DFT results

| compound | case | functional | remark | EB(Ga 2p3/2) (adsorbate-free surface E_vac = 0, calibrated to one experimental line) [eV] |
|---|---|---|---|---|
| pristine β-Ga2O3(010) | surface Ga atom (bonded to 5 O; 1.7 Å below the adsorbate-free surface's top heavy atom) beside reacted B2H6 (split into B2H5 (on O) and H (on Ga)), coverage 0.73 per nm² | PBEsol ΔSCF on r2SCAN+rVV10 geometries | its lab check passed, but had no case like this; the surface is metastable, as it has a lower form; its calibration, in a metal, may not carry over; other products may be lower | 1122.96 |